Simulation summary

formula; symmetry; case; method; remark; result
Pd4PtZr; F-43m; -; HSE; -; calculated band gap 0.00 eV
AuNi3; I4/mmm; Li_Ni (site 1 of 2), with 16.7% lithium; PBEsol+DMFT; -; "largest lasting moment of a d shell in the paramagnet 0.388 μB; largest instantaneous moment of a d shell 1.017 μB"
(010)-oriented Zr6Hf3N surface; Cmc2_1; 8.4 Å thick film; HSE03; -; work function 3.45 eV
Sc6Mg2N; Fm-3m; Mg_Sc^{×}, 36 atoms per supercell, pure elements as reference; HSE; doubtful: it includes the strain energy of another functional's geometry; defect formation energy 0.53 eV